LAK ΔSCF on r²SCAN geometries gives an O atom (of a hydroxyl; neighbours Zn at 1.93 Å (which has 4 O), In at 2.08 Å (6 O); H at 0.986 Å; 0.99 Å from the defect) at interstitial H (charge +1; as a hydroxyl; nearest metals Zn at 2.5 Å, In at 2.6 Å, Ga at 3.0 Å, In at 3.0 Å and In at 3.2 Å) in non-crystalline InGaZnO₄ (remark: a learned potential made the glass; includes a lasting rearrangement of the glass; without the cell's charged background, about 0.2 eV higher per unit of positive charge) an O 1s binding energy relative to the average for oxygen in the defect-free film of 1.12 eV.

ωB97M-V//r²SCAN+rVV10 gives SiH3(NiPr2) adsorbed on hydroxylated hexagonal La2O3(0001), with 10.0 OH per nm² (coverage 0.83 per nm², intact) (remark: not checked against measurements; one of several forms of this termination; the surface is metastable, as it has a lower form) an adsorption energy, defined as E(adsorbate/surface) − E(surface) − E(free adsorbate) of -1.00 eV.

r²SCAN+rVV10 gives perovskite SrTiO3 with 1 Sc for Ti and 1 interstitial H in 8 formula units (lowest arrangement found, stress-free, space group P1) (remark: not checked against measurements) a maximum atomic displacement of O relative to its ideal position of 0.49 Å, an average H–ligand bond length of 0.983 Å, a shortest H–ligand distance of 0.983 Å and an effective coordination number (ECoN) of H of 1.

PBE0-D3(BJ)//ωB97X-D3(BJ) predicts that gaseous BCl2(NHtBu) (name: (tert-butylamino)dichloroborane) (remark: not checked against measurements) has an IE_ad of 9.14 eV.

scalar-relativistic r²SCAN predicts that an isolated pair of neutral Rb and Hg atoms (lowest electronic state found, relative to the separate atoms) (remark: not checked against measurements) has an E_int at R = 0.35 Å of 10074.7 eV, an E_int at R = 0.4 Å of 6955.3 eV, an E_int at R = 0.45 Å of 4896.8 eV, an E_int at R = 0.5 Å of 3482.6 eV, an E_int at R = 0.6 Å of 1882.2 eV and an E_int at R = 0.7 Å of 1101.6 eV.

r²SCAN+rVV10 gives a full inhibitor layer of aniline (bound by aniline + OH* → C6H6N* + H2O) on hydroxylated ZrO₂(1̄11) in the monoclinic phase, with 4.5 bridging OH/nm² (1.33 nm² supercell, coverage of 2.3 molecules/nm²) a mean nitrogen-zirconium bond length to the surface of 2.18 Å, a mean carbon-zirconium bond length to the surface of 2.80 Å, a mean charge of a molecule's largest adsorbed fragment from Bader analysis of -0.63 e and a change in surface dipole moment per simulation cell from the uninhibited surface (positive when its positive end faces outward) of -0.12 e Å.

hybrid DFT (HSE06) predicts that Siᵢ in low quartz (SiO₂) (net magnetization 0 μB (q = +4), 1 μB (q = +3), metastable geometry for q = +4) (remark: one charge is never the lowest (negative U); an unsure charge correction; one vibration describes it poorly; such values missed their lab check) has a Huang–Rhys S of the final charge state +4 after a vertical transition at the geometry of charge state +3 of 89, an effective phonon frequency ħΩ for charge state +4 in the +4/+3 configuration coordinate diagram of 32 meV, a Huang–Rhys S of the final charge state +3 after a vertical transition at the geometry of charge state +4 of 120, an effective phonon frequency ħΩ for charge state +3 in the +4/+3 configuration coordinate diagram of 19 meV and a spectral width of the emission at T = 0 K (e⁻ capture, initial q = +4) of 0.51 eV.

B2GP-PLYP-D3(BJ)//ωB97X-D3(BJ) gives the gas-phase reaction e + (AlI₃)2 → AlI₃⁺ + AlI₃ + 2e (dissociative ionisation) (remark: not checked against measurements) a thermochemical threshold Eth(0 K) of 10.51 eV.

PBE0-D3(BJ)//ωB97X-D3(BJ) predicts that the reaction GeHFCl(g) → GeHF(g) + Cl(g) (remark: not checked against measurements) has a BDE(0 K) of 2.68 eV.

hybrid DFT (HSE06) gives near-interfacial O_i defect in an a-HfO₂/a-InGaZnO₄ stack (0.5 Å into the amorphous HfO2 from interface 1, bonded to 1 O + 1 Zn at charge +2, bonded to 1 Hf + 1 In + 1 Zn at charge -2) (remark: one site in one model; its depth differs with its charge; this method missed its lab check) an isotropic 17O hyperfine parameter at the most spin-polarized atom in charge state +1 of -48.5 MHz.

r²SCAN ΔSCF gives an O atom (neighbours Ga at 1.91 Å (which has 4 O), In at 2.15 Å (4 O), In at 2.23 Å (6 O), In at 2.30 Å (5 O); 2.61 Å from the defect) at an O vacancy holding one H (charge -1; as H on metal; the missing O was bonded to 3 In and 1 Ga; nearest metals In at 1.7 Å, Ga at 2.2 Å, In at 2.2 Å, Ga at 2.5 Å and Ga at 3.5 Å) in amorphous ternary oxide containing indium and gallium in a mole ratio of 2 to 1 (remark: not checked against measurements; a learned potential made the glass; metals trap two of the electrons, and in HSE06 such forms are almost never as stable as charge +1; without the cell's charged background, about 0.2 eV higher per unit of positive charge) an O 1s binding energy relative to the average for oxygen in the defect-free film of 0.20 eV.

ωB97M-V//ωB97X-D3(BJ) gives the gas-phase dissociation GaBr3(thf)⁺ → GaBr3⁺ + THF (thf: tetrahydrofuran) (remark: not checked against measurements) a ΔE of dissociation at 0 K of 2.28 eV.

scalar-relativistic CCSD(T) predicts that an isolated neutral N–Y atom pair (pair energy minus the sum of the isolated-atom energies, lowest state found) (remark: not checked against measurements) has an E_int at R = 0.15 Å of 9086.4 eV, an E_int at R = 0.2 Å of 5304.6 eV, an E_int at R = 0.25 Å of 3430.7 eV, an E_int at R = 0.3 Å of 2277.2 eV, an E_int at R = 0.35 Å of 1555.4 eV and an E_int at R = 0.4 Å of 1095.1 eV.

r²SCAN+rVV10 predicts that a 6-atom Mg cluster on monolayer WSe2 (unreacted with the surface) (remark: this method missed its lab check; rests on an intact structure that is metastable against reacting with the surface) has an energy of the heaped or upright form less the flat-lying form of 0.07 eV.

rev-vdW-DF2 on r²SCAN+rVV10 geometries predicts that one HCl molecule in organosilicate glass (SiCOH) with two methyl groups to three Si (modelled as Si27C18O45H54) (at one cell's lowest site, centred 2.93 Å from the nearest atom of the undisturbed glass, closest contact H to O 1.85 Å) (remark: not checked against measurements; the glass is a bond-switching model) has an incorporation energy relative to the isolated gas species (negative if bound) of -0.41 eV.

ωB97M-V/SMD//B3LYP-D4 gives the aqueous cleavage of the Si-O bond of Si(OH)3-OAl(OH)3⁻ (a cluster model of a silicate of Al) by water (associative reaction in pure water with 3 more waters included explicitly) (remark: this method missed its lab check; the metal has fewer neighbors than in many solids, so may react far more easily than its film; the metal may hold too few waters; forms with a further bridge, which can be much lower, were left out) a free energy of activation ΔG_act (25 °C, max. rise from reactants or any prior minimum) of 109.8 kJ mol⁻¹ and a log10 of the per-bond transition state theory rate in s⁻¹ at 25 °C in pure H2O of -6.4.

r²SCAN on r²SCAN+rVV10 geometries predicts that an I atom (bonded to 2 Ni and Al of the surface; one of 3 alike) of reacted SiI4 (split into Si (on Al and Ni) and 4 × I (on Al and Ni)) on pristine NiAl (110) facet (adsorbed at a surface density of 1.08 × 10¹⁴ per cm²) (remark: other products may be lower) has a ground-state partial charge on I from Bader analysis of -0.43 e, a Bader charge on core-ionised I, counting the hole's positive charge of -0.05 e, a Bader electrons gained by the adsorbate upon core-hole creation (overestimates the charge transfer) of 0.71 and a difference between the highest and lowest initial-state I 3d5/2 shifts of like atoms of 0.10 eV.

DFT (PBEsol) predicts that Mo self-diffusion along the coincidence interface of Mo(110) with N-terminated wurtzite AlN(000-1) (matched at 6:5 surface cells, rotated by 19.5°, AlN strained by 1.4% and -0.6%) (remark: the same calculation in r2SCAN missed its lab check; an idealized interface) has an Em^vac along [1̄11] for Mo of 1.54 eV, an Em^vac along [11̄2] for Mo of 1.54 eV, a Mo self-interstitial migration energy along [1̄11] of 0.46 eV and a Mo self-interstitial migration energy along [11̄2] of 0.84 eV.

rev-vdW-DF2 predicts that P substitutional at the Te site of freestanding single-layer 2H-MoTe₂ (remark: such values missed their lab check) has an E(+1/0) - E_VBM of -0.11 eV, an E_CBM - E(+1/0) of 1.21 eV, a (+1/0) charge transition level relative to the vacuum level of -5.19 eV, an E(0/−1) - E_VBM of 0.46 eV, an E_CBM - E(0/−1) of 0.65 eV and a (0/-1) charge transition level relative to the vacuum level of -4.62 eV.

rev-vdW-DF2 predicts that the band of the antisymmetric deformation of CH3 bonded to Si (6 modes per cell) at the reacting site after the step C-H* + SiMe3(NMe2) → C-SiMe3* + HNMe2 on H-passivated diamond(111) with a single H on each top-layer C (supercell cross-section 0.9 nm²) (remark: not checked against measurements; the product may have lower forms) has a per-cell infrared absorption intensity for light polarized normal to the surface of 5.1 km/mol.

r²SCAN with HSE06 band edges predicts that interstitial Fe in MgO [Fm-3m] (with the pure elements as reservoirs) (remark: a lower state may be missing; not checked against measurements) has a defect formation energy with EF halfway between the VBM and CBM of 8.18 eV and a preferred defect charge q with the electron chemical potential at mid-gap of 2 e.

DFT (r2SCAN) gives Ge:C (Fd-3m, [C] = 3.4×10²⁰ cm⁻³, 0.781% of Ge sites) (regularly spaced neutral dopants, constrained to the pristine r2SCAN cell, no SO coupling, CBM assigned to the L point) (remark: not checked against measurements) a conduction band edge shift ΔEc on doping (lowest split level) of -0.447 eV, an unfolding weight of the lowest-energy CBM sublevel of 8 %, an energy shift on doping of the second-lowest component of the split conduction band minimum of -0.021 eV and a spectral weight of the second-lowest level of the split conduction band edge of 84 %.

ωB97M-V//r²SCAN+rVV10 predicts that C₂H₂ adsorbed at the fluorinated (1̄11) face of monoclinic HfO₂, 18.3 F per square nanometre (molecular adsorbate, areal density 0.76 nm⁻²) (remark: not checked against measurements; the surface is metastable, as it has a lower form) has an adsorption energy, defined as E(adsorbate/surface) − E(surface) − E(free adsorbate) of -0.42 eV.

r²SCAN with HSE06 band edges gives Ca_Si in 4H-SiC (substitutional site 2a, coordination number 4 with C ligands, mean bond length at the site 1.88 Å) (remark: the host's gap may be too narrow) an E(+1/0) - E_VBM of 0.77 eV, an E_CBM - E(+1/0) of 2.37 eV, an E(0/−1) - E_VBM of 1.28 eV, an E_CBM - E(0/−1) of 1.86 eV, an E(−1/−2) - E_VBM of 1.74 eV and an E_CBM - E(−1/−2) of 1.40 eV.

scalar-relativistic r²SCAN predicts that an isolated neutral As–Xe atom pair (unrestricted formalism, lowest electronic state obtained) has a ⟨S²⟩ at 0.3 Å of 3.76, a ⟨S²⟩ at 0.35 Å of 0.75, a ⟨S²⟩ at 0.4 Å of 3.75, a ⟨S²⟩ at 0.45 Å of 3.75, a ⟨S²⟩ at 0.5 Å of 1.75 and a ⟨S²⟩ at 0.6 Å of 8.75.

RPBE//PBE0-D3(BJ) gives the gas-phase reaction (CH3)3CNH2 → CH3C(CH3)CH3 + NH2 (remark: not checked against measurements) an enthalpy change for the reaction at 298 K of 296.3 kJ mol⁻¹.

rev-vdW-DF2//r²SCAN+rVV10 predicts that atomic H adsorbed on hydroxylated α-Al2O3(0001), with 15.3 bridging OH per nm² (adsorbate surface density 0.73 × 10¹⁸ m⁻²) (remark: not checked against measurements) has an adsorption energy, defined as E(adsorbate/surface) − E(surface) − E(free adsorbate) of -0.19 eV and an E_ads (vs. ½ H₂) of 2.24 eV.

r²SCAN with HSE06 band edges predicts that Cr_Ga in GaP (remark: this method missed its lab check on levels) has a ZPL energy for hole capture by the -1 charge state of 1.21 eV, a structural relaxation energy after a defect of charge -1 captures a hole of 0.14 eV, a ⟨ħω⟩ (h⁺ capture, initial q = -1) of 30 meV, a lower bound to the Huang-Rhys S factor for hole capture at a centre in charge state -1 of 4.7, a crossing-point barrier for nonradiative multiphonon hole capture by the center in charge state -1 of 2.01 eV and a photoluminescence linewidth at 300 K for recombination of a valence-band hole with the defect in charge state -1 of 0.21 eV.

RPBE ΔSCF on r²SCAN+rVV10 geometries predicts that a Si atom (bonded to H, 2 O and C) of gaseous diethoxy(methyl)silane (SiHMe(OEt)2) (isolated molecule) has a Si 2p3/2 binding energy (referenced to the vacuum level, calibrated to one measured line) of 106.84 eV and a XPS chemical shift of Si 2p3/2 vs. Si bonded to 4 H in SiH₄(g) of -0.26 eV.

rev-vdW-DF2 gives GaCl₃ on the bare (001) surface of TiSi₂ in the C54 structure (coverage 0.64 per nm², reacted: split into Ga (on Si) and 3 × Cl (on Ti), 3 Ga-Cl bonds opened) (remark: not checked against measurements; the thin slab distorts; counts from the monomer, though the vapour can be largely dimers; the surface is metastable, as it has a lower form; other products may be lower) a reaction energy for chemisorption from the gas, with reaction at the surface (negative = exothermic) of -4.46 eV.

PBEsol + Landauer transport gives Si at the bcc Mo Σ19(116)[11̄0] STGB (substitutional at Mo site, 1.63 solute atoms/nm²) (remark: the same calculation in r2SCAN missed its lab check on pure metals' clean boundaries; may not be converged) an impurity-induced excess boundary resistance (resistance × area) of 0.040 fΩ m², a RA product of 0.860 fΩ m², an electron reflection coefficient R (mean) of 52.2 % and a Landauer conductance per unit area of 0.6074 ×10¹⁵ S/m².

HSE06 + transition-state theory with a kT/h prefactor predicts that O-vacancy defect near the interface of an amorphous Al₂O₃ film on amorphous In₃GaZn₂O₈ (0.6 Å into the amorphous In3GaZn2O8 from interface 2, total charge 0, reaction: the O vacancy + H2 → 2 H on its cations) (remark: one path at one site in one model; an end point may not be fully relaxed; not checked against measurements) has a log₁₀ of the forward reaction rate (s⁻¹) including zero-point energy at 125 °C of 6.0 and a log₁₀ of the forward reaction rate (s⁻¹) including zero-point energy at 400 °C of 9.0.